Computed values

compound, symmetry, case, theory, remark, ΔE_sub [eV]
La4RuZn2, #12, "Ni-on-Ru substitution, 1 in 4", r²SCAN, -, 0.54
NiNb2S4Se2, -, "Sb-on-S substitution (next to 3 Nb) in a sheet, 1 in 12", PET-OMAD-S (machine-learned potential), -, 1.74
alpha-Ti, -, "substitutional Co impurity, 1 in 36", r²SCAN, -, 0.76
Nb6Al7, #166, "Co-on-Al substitution (6-fold site), 1 in 28", HSE, -, -0.44
Ga3Al4P2As5, #119, "Si-on-Al substitution (next to 2 As and 2 P), 1 in 8", GGA-PBEsol, -, 1.60
Cd2SnS2Se, P3m1, "As substituting for Se, 1 in 4", optPBE-vdW, doubtful: it includes the strain energy of another functional's geometry, 1.19
Ga6PAs2Sb3, #1, "Si-on-Sb substitution (site 3 of 3), 1 in 6", GGA-PBEsol, -, 0.45
LaPtAs, P63/mmc, "Ge substituting for As, 1 in 12", GGA-PBEsol, -, 0.57